formula & symmetry & case & theory & remark & result \\
\hline
Hf2CSe & R3m & - & MACE-MPA-0 (machine-learned potential) & - & lowest optical phonon at the zone centre (negative if imaginary) 105.2 cm⁻¹ \\
Ge3Sn6C & R3m & at 6 GPa & PET-OMAD-S (machine-learned potential) & without LO-TO splitting & top optical phonon 550 cm-1 \\
orthorhombic Ta₃W₆NbMo₂ & Immm, No. 71 & - & HSE06 & - & density of states within about 0.4 eV of the Fermi level 0.414 states/eV per atom; highest zone-centre vibration of the computed cell 264.5 cm⁻¹; energy of mixing from TaW2Mo and TaW2Nb in the Immm structure -5.259 meV/atom \\
tetragonal BaCaSbF & P4/nmm, No. 129 & - & SevenNet-l3i5+D3(BJ) (machine-learned potential) & doubtful: it relaxed to a cell whose proportions differ from the given one's by over 8%; without LO-TO splitting & top optical phonon 229 cm-1 \\